the reaction Al(CH3)2* + MoO2Cl2* → Al(CH3)2Cl* + MoO2Cl* on Mo(111) by harmonic transition-state theory on optB88-vdW//rev-vdW-DF2 (remark: the same calculation in rev-vdW-DF2 missed its lab check on barriers; a lower minimum lies just before the saddle) → lg(kf/s⁻¹) at 200 °C, site-normalised, unit coverages 12.9, lg(kf/s⁻¹) at 300 °C, site-normalised, unit coverages 12.8, lg(kf/s⁻¹) at 400 °C, site-normalised, unit coverages 12.7
step from cyclo[CCHCH(O)CHCHCH]* and O* (initial state) to cyclo[CCH(O)CHCCHCH]* and OH* (final state) on the W(110) facet by harmonic transition-state theory on optB88-vdW//rev-vdW-DF2 (remark: the same calculation in rev-vdW-DF2 missed its lab check on barriers) → lg(kf/s⁻¹) at 200 °C, site-normalised, unit coverages -7.8, lg(kf/s⁻¹) at 300 °C, site-normalised, unit coverages -4.1, lg(kf/s⁻¹) at 400 °C, site-normalised, unit coverages -1.6, log10 of the reverse rate constant in s⁻¹ at 300 °C, per site at unit coverages 8.8
H2* + Cl* → HCl* + H* on an Al/Co-terminated CoAl(110) slab by harmonic transition-state theory on RPBE//rev-vdW-DF2 (remark: only an estimate, as no saddle converged) → lg(kf/s⁻¹) at 200 °C, site-normalised, unit coverages -4.2, lg(kf/s⁻¹) at 300 °C, site-normalised, unit coverages -1.8, lg(kf/s⁻¹) at 400 °C, site-normalised, unit coverages -0.1, log10 of the reverse rate constant in s⁻¹ at 300 °C, per site at unit coverages 3.3
transfer of CH3N(CH3)CH2C(CH3)O from adsorbed Ni(CH3N(CH3)CH2C(CH3)O) onto the Si-terminated NiSi2(111) surface leaving Ni as an adatom by harmonic transition-state theory on optB88-vdW//rev-vdW-DF2 (remark: the same calculation in rev-vdW-DF2 missed its lab check on barriers; the surface itself rearranges; an earlier saddle may be higher) → log₁₀ of the forward rate constant kf (s⁻¹) at 200 °C 7.4, log₁₀ of the forward rate constant kf (s⁻¹) at 300 °C 8.4, log₁₀ of the forward rate constant kf (s⁻¹) at 400 °C 9.1, log10 of the reverse rate constant in s⁻¹ at 300 °C, per site at unit coverages 9.6
SiCl3CH3* → CH3* + SiCl3* on the Si-terminated HfSi(210) surface (b < c < a) by harmonic transition-state theory on rev-vdW-DF2 (remark: this method missed its lab check on barriers; only an estimate, as no saddle converged) → log₁₀ of the forward rate constant kf (s⁻¹) at 200 °C 3.1, log₁₀ of the forward rate constant kf (s⁻¹) at 300 °C 4.5, log₁₀ of the forward rate constant kf (s⁻¹) at 400 °C 5.6, log10 of the reverse rate constant in s⁻¹ at 300 °C, per site at unit coverages -1.2, log₁₀ of the surface reaction probability per collision from the gas phase at 300 °C -5.9
the reaction CH3CCCCH3* → CH3CC* + CH3C* on Al-terminated RuAl(100) by harmonic transition-state theory on r2SCAN+rVV10//rev-vdW-DF2 (remark: the same calculation in rev-vdW-DF2 missed its lab check on barriers; the saddle has no imaginary mode on a rigid slab) → log₁₀ of the forward rate constant kf (s⁻¹) at 200 °C -0.1, log₁₀ of the forward rate constant kf (s⁻¹) at 300 °C 2.1, log₁₀ of the forward rate constant kf (s⁻¹) at 400 °C 3.7, log10 of the reverse rate constant in s⁻¹ at 300 °C, per site at unit coverages 11.9
the reaction AlHBr* → AlH* + Br* on Al-terminated Al3Ti(110) by harmonic transition-state theory on RPBE//rev-vdW-DF2 → log₁₀ of the forward rate constant kf (s⁻¹) at 200 °C 9.9, log₁₀ of the forward rate constant kf (s⁻¹) at 300 °C 10.4, log₁₀ of the forward rate constant kf (s⁻¹) at 400 °C 10.8, log10 of the reverse rate constant in s⁻¹ at 300 °C, per site at unit coverages 12.1
CH2C(CH2)CH2O* + O* → CH2C(CH2)CHO* + OH* step on the (0001) surface of Ru by harmonic transition-state theory on optB88-vdW//rev-vdW-DF2 (remark: the same calculation in rev-vdW-DF2 missed its lab check on barriers) → lg(kf/s⁻¹) at 200 °C, site-normalised, unit coverages -2.2, lg(kf/s⁻¹) at 300 °C, site-normalised, unit coverages 0.5, lg(kf/s⁻¹) at 400 °C, site-normalised, unit coverages 2.4, log10 of the reverse rate constant in s⁻¹ at 300 °C, per site at unit coverages 2.5
reaction CO* → C* + O* on Si-terminated C54-TiSi2(111) precovered with 13.2 Si per nm², 1.36 nm² cell by harmonic transition-state theory on RPBE//rev-vdW-DF2 (remark: the surface itself rearranges; the search may have missed a lower arrangement of the layer) → log₁₀ of the forward rate constant kf (s⁻¹) at 200 °C 9.5, log₁₀ of the forward rate constant kf (s⁻¹) at 300 °C 10.2, log₁₀ of the forward rate constant kf (s⁻¹) at 400 °C 10.6, log10 of the reverse rate constant in s⁻¹ at 300 °C, per site at unit coverages -1.5, log₁₀ of the surface reaction probability per collision from the gas phase at 300 °C -7.0
Br atom transfer from adsorbed SiH2Br2 to the Si-terminated (112) surface of tetragonal WSi2, leaving SiH2Br* by harmonic transition-state theory on r2SCAN+rVV10//rev-vdW-DF2 (remark: the same calculation in rev-vdW-DF2 missed its lab check on barriers) → log₁₀ of the forward rate constant kf (s⁻¹) at 200 °C 10.2, log₁₀ of the forward rate constant kf (s⁻¹) at 300 °C 10.5, log₁₀ of the forward rate constant kf (s⁻¹) at 400 °C 10.7, log10 of the reverse rate constant in s⁻¹ at 300 °C, per site at unit coverages -2.8, log₁₀ of the surface reaction probability per collision from the gas phase at 300 °C -2.0
the reaction CH3Cl* → CH3* + Cl* on Si-terminated PtSi(011) (axes b < a < c) by harmonic transition-state theory on optB88-vdW//rev-vdW-DF2 (remark: the same calculation in rev-vdW-DF2 missed its lab check on barriers) → log₁₀ of the forward rate constant kf (s⁻¹) at 200 °C 8.0, log₁₀ of the forward rate constant kf (s⁻¹) at 300 °C 8.8, log₁₀ of the forward rate constant kf (s⁻¹) at 400 °C 9.3, log10 of the reverse rate constant in s⁻¹ at 300 °C, per site at unit coverages -13.4, log₁₀ of the surface reaction probability per collision from the gas phase at 300 °C -3.0
CH2C(O)CHCHCHCH* + O* → CHCHCHCHC(CH)O* + OH* step on the (211) surface of Ir by harmonic transition-state theory on optB88-vdW//rev-vdW-DF2 (remark: the same calculation in rev-vdW-DF2 missed its lab check on barriers; a much lower path may exist) → lg(kf/s⁻¹) at 200 °C, site-normalised, unit coverages -6.0, lg(kf/s⁻¹) at 300 °C, site-normalised, unit coverages -2.6, lg(kf/s⁻¹) at 400 °C, site-normalised, unit coverages -0.2, log10 of the reverse rate constant in s⁻¹ at 300 °C, per site at unit coverages -2.0
SiH3SiH(ads) → SiH3(ads) + SiH(ads) on hexagonal MoSi2(10-11) (Si termination) by harmonic transition-state theory on r2SCAN+rVV10//rev-vdW-DF2 (remark: the same calculation in rev-vdW-DF2 missed its lab check on barriers; the surface itself rearranges; an earlier saddle may be higher) → log₁₀ of the forward rate constant kf (s⁻¹) at 200 °C 5.4, log₁₀ of the forward rate constant kf (s⁻¹) at 300 °C 6.8, log₁₀ of the forward rate constant kf (s⁻¹) at 400 °C 7.8
CH2NH* → CHNH* + H* on the Si-terminated Mo5Si3(110) surface by harmonic transition-state theory on r2SCAN+rVV10//rev-vdW-DF2 (remark: the same calculation in rev-vdW-DF2 missed its lab check on barriers) → log₁₀ of the forward rate constant kf (s⁻¹) at 200 °C 1.7, log₁₀ of the forward rate constant kf (s⁻¹) at 300 °C 3.8, log₁₀ of the forward rate constant kf (s⁻¹) at 400 °C 5.2, log10 of the reverse rate constant in s⁻¹ at 300 °C, per site at unit coverages 4.4, log₁₀ of the surface reaction probability per collision from the gas phase at 300 °C 0.0
reaction Rh(C2H4)2(acac)* → Rh(CH3C(O)CHC(CH2)O)(C2H4)2* + H* on Rh(111), acac: acetylacetonate by harmonic transition-state theory on RPBE//rev-vdW-DF2 (remark: it probably has a faster way to split; the reactant is unbound in this method, so this means little) → log₁₀ of the forward rate constant kf (s⁻¹) at 200 °C 8.3, log₁₀ of the forward rate constant kf (s⁻¹) at 300 °C 9.1, log₁₀ of the forward rate constant kf (s⁻¹) at 400 °C 9.7
reaction Cu(iPr-amd)* → Cu(CH3CH(CH2)NC(CH3)NCH(CH3)CH3)* + H* on Al-terminated θ-CuAl2(001) precovered with 15.9 Al per nm², 1.83 nm² cell, iPr-amd: N,N'-diisopropylacetamidinate by harmonic transition-state theory on r2SCAN+rVV10//rev-vdW-DF2 (remark: the same calculation in rev-vdW-DF2 missed its lab check on clean surfaces' barriers; may be too fast, as any rise to the separated fragments isn't counted) → log₁₀ of the forward rate constant kf (s⁻¹) at 200 °C -6.1, log₁₀ of the forward rate constant kf (s⁻¹) at 300 °C -2.8, log₁₀ of the forward rate constant kf (s⁻¹) at 400 °C -0.5, log₁₀ of the surface reaction probability per collision from the gas phase at 300 °C 0.0
the reaction IrCl(CO)* → Ir(CO)* + Cl* on Al/Ir-terminated IrAl(110) by harmonic transition-state theory on rev-vdW-DF2 (remark: this method missed its lab check on barriers) → log₁₀ of the forward rate constant kf (s⁻¹) at 200 °C 7.0, log₁₀ of the forward rate constant kf (s⁻¹) at 300 °C 8.0, log₁₀ of the forward rate constant kf (s⁻¹) at 400 °C 8.7, log10 of the reverse rate constant in s⁻¹ at 300 °C, per site at unit coverages 10.8
surface reaction Al(C2H5)2(ads) + RhCl(CO)2(ads) → Al(C2H5)2Cl(ads) + Rh(CO)2(ads) on Al/Rh-terminated RhAl(110) by harmonic transition-state theory on rev-vdW-DF2 (remark: this method missed its lab check on barriers) → lg(kf/s⁻¹) at 200 °C, site-normalised, unit coverages 11.7, lg(kf/s⁻¹) at 300 °C, site-normalised, unit coverages 12.2, lg(kf/s⁻¹) at 400 °C, site-normalised, unit coverages 12.5, log10 of the reverse rate constant in s⁻¹ at 300 °C, per site at unit coverages 5.3
CH2CHCHCHCHCHCC* + O* → CHCHCHCHCHCHCC* + OH* step on the (111) surface of Cu by harmonic transition-state theory on RPBE//rev-vdW-DF2 → lg(kf/s⁻¹) at 200 °C, site-normalised, unit coverages 0.7, lg(kf/s⁻¹) at 300 °C, site-normalised, unit coverages 2.8, lg(kf/s⁻¹) at 400 °C, site-normalised, unit coverages 4.3, log10 of the reverse rate constant in s⁻¹ at 300 °C, per site at unit coverages 7.2
the reaction SiH2Br2* → SiH2Br* + Br* on Si-terminated TaSi2(10-12) by harmonic transition-state theory on rev-vdW-DF2 (remark: this method missed its lab check on barriers; it probably has a faster way to split) → log₁₀ of the forward rate constant kf (s⁻¹) at 200 °C 10.8, log₁₀ of the forward rate constant kf (s⁻¹) at 300 °C 11.2, log₁₀ of the forward rate constant kf (s⁻¹) at 400 °C 11.4, log10 of the reverse rate constant in s⁻¹ at 300 °C, per site at unit coverages 4.5, log₁₀ of the surface reaction probability per collision from the gas phase at 300 °C 0.0
the reaction AlH(CH3)Br* → AlH(CH3)* + Br* on Al-terminated γ-TiAl(110) by harmonic transition-state theory on optB88-vdW//rev-vdW-DF2 (remark: the same calculation in rev-vdW-DF2 missed its lab check on barriers) → log₁₀ of the forward rate constant kf (s⁻¹) at 200 °C 11.1, log₁₀ of the forward rate constant kf (s⁻¹) at 300 °C 11.4, log₁₀ of the forward rate constant kf (s⁻¹) at 400 °C 11.6, log10 of the reverse rate constant in s⁻¹ at 300 °C, per site at unit coverages 12.1, log₁₀ of the surface reaction probability per collision from the gas phase at 300 °C 0.0
elementary step Al(iPr-MeAMD)(CH3)2* → Al(CH3)2* + iPr-MeAMD* over NiAl(110) with mixed Al/Ni termination, iPr-amd: N,N'-diisopropylacetamidinate by harmonic transition-state theory on r2SCAN+rVV10//rev-vdW-DF2 (remark: the same calculation in rev-vdW-DF2 missed its lab check on barriers) → log₁₀ of the forward rate constant kf (s⁻¹) at 200 °C 9.9, log₁₀ of the forward rate constant kf (s⁻¹) at 300 °C 10.0, log₁₀ of the forward rate constant kf (s⁻¹) at 400 °C 10.0, log10 of the reverse rate constant in s⁻¹ at 300 °C, per site at unit coverages 7.0, log₁₀ of the surface reaction probability per collision from the gas phase at 300 °C -1.2
elementary step SiClF3* → SiClF2* + F* at the Co/Si-terminated (100) surface of CoSi by harmonic transition-state theory on optB88-vdW//rev-vdW-DF2 (remark: the same calculation in rev-vdW-DF2 missed its lab check on barriers; only an estimate, as no saddle converged) → log₁₀ of the forward rate constant kf (s⁻¹) at 200 °C 5.9, log₁₀ of the forward rate constant kf (s⁻¹) at 300 °C 6.9, log₁₀ of the forward rate constant kf (s⁻¹) at 400 °C 7.7, log10 of the reverse rate constant in s⁻¹ at 300 °C, per site at unit coverages 1.3, log₁₀ of the surface reaction probability per collision from the gas phase at 300 °C -5.2
reaction Sc(CH3)Cp2* → ScCp2* + CH3* on Al/Sc-terminated Al3Sc(111) by harmonic transition-state theory on rev-vdW-DF2 (remark: this method missed its lab check on barriers; the barrier may be far too high, as the path may not begin at the reactant's lowest pose; the saddle is mainly another motion than the bond's breaking) → log₁₀ of the forward rate constant kf (s⁻¹) at 200 °C 5.2, log₁₀ of the forward rate constant kf (s⁻¹) at 300 °C 6.6, log₁₀ of the forward rate constant kf (s⁻¹) at 400 °C 7.6, log10 of the reverse rate constant in s⁻¹ at 300 °C, per site at unit coverages 4.5